Simulation summary

VMo2SiN2 (P4mm, tetragonal)
functional: LDA
remark: doubtful: it includes the strain energy of another functional's geometry
formation enthalpy: -0.64 eV per atom

NbCo4Mo (C2/m)
functional: MACE-MPA-0 (machine-learned potential)
frequency of the lowest Γ-point optical mode (negative values denote imaginary frequencies): 40.18 cm-1